Simulation summary

| compound | symmetry | case | functional | remark | result |
|---|---|---|---|---|---|
| As2O8SrZn2 | P2_1/c | vacant Zn site, 4e (0.43, 0.07, 0.72) | r2SCAN with HSE06 band edges | further charges may be stable | no. of unpaired electrons for defect charge +2 0.00; no. of unpaired electrons for defect charge 0 0.00; no. of unpaired electrons for defect charge -1 1; no. of unpaired electrons for defect charge -2 0.00 |
| CaFeO2Cl | C2/m | (001) surface, ending in Cl over Ca | r2SCAN+U | - | γ_surf 0.36 J m⁻² |